DFT results

Crystal  System  Functional  Remark  Segregation energy from a substitutional site in bulk NiAl (negative if bound) (most stable site) [eV]
Cu on a Ni site at the Σ9 (221)[1-10] symmetric tilt grain boundary of CsCl-structured NiAl  one impurity atom per 0.74 nm²  GGA-PBEsol  not checked against measurements  -0.35